Calculated properties

- V diffusion in bulk hcp Ru: DFT (r2SCAN) (remark: this method missed its lab check) vacancy-mediated migration barrier of substitutional V on Ru sites, as an V–vacancy pair 2.15 eV